{"formula": "orthorhombic NbMoCo6", "sg": "Pmm2", "case": "W(Mo), site fraction 1/4", "xc": "r²SCAN", "energy of substitution [eV]": -0.1}